Compound	Case	Theory	Remark	Result
a-Si3N4 surface bearing 4.3 NH2 groups and 4.3 NH groups per nm²	reaction CH3O3S* + H2O → MeSO3H + OH* at a full inhibitor layer of methanesulfonic acid (bound by MeSO3H + NH2* → CH3SO3* + NH3; 3.4 per nm²), 1.16 nm² slab cell, gas phase at 10 Pa	transition-state theory on rev-vdW-DF2//r2SCAN+rVV10	r2SCAN+rVV10 missed its lab check on layers' densities and losses; its edge-sharing tetrahedra may be unusually reactive; one patch of a glass that a learned potential made; the loss may only thin the layer; the slab has a lower form	log10 of the site-normalised net rate (s⁻¹) at 150 °C, parallel reactions not considered -13.5; log10 of the site-normalised net rate (s⁻¹) at 250 °C, parallel reactions not considered -10.8; log10 of the site-normalised net rate (s⁻¹) at 350 °C, parallel reactions not considered -8.9; log10 of the site-normalised net rate (s⁻¹) at 450 °C, parallel reactions not considered -7.6
bare Al(100) following chlorine adsorption, 9.4 × 10¹⁴ cm⁻² Cl added	lateral cell area of 1.27 nm²	rev-vdW-DF2//r2SCAN+rVV10	a rebuilt layer, which a real surface needn't reach; r2SCAN+rVV10 missed its lab check on level shifts	work function 5.64 eV; work function change relative to the unmodified surface 1.20 eV
fluorine-terminated m-ZrO2(-111) with a F surface density of 18.0 nm⁻²	reaction Zr(OCH3)4* → Zr vacancy + Zr(OCH3)4(g) at a top Zr atom (originally bonded to already come out onto the surface, 6.4 Å from its site, and has 6 F), rebuilt surface, 1.33 nm² simulation cell	HSE06-D3(BJ)//r2SCAN+rVV10	not checked against measurements; includes a rearrangement of the surface; the surface has many rebuilt forms, and lower ones may exist; the surface is metastable, as it has a lower form	energy to desorb the etch product 3.75 eV
the gas-phase ion-pair formation e⁻ + ZnCl(Me-amd) → ZnCl⁻ + Me-amd⁺ (rearranged) + e⁻	Me-amd: N,N'-dimethylacetamidinato	PBE0-D3(BJ)//ωB97X-D3(BJ)	not checked against measurements	0 K thermochemical threshold energy 9.70 eV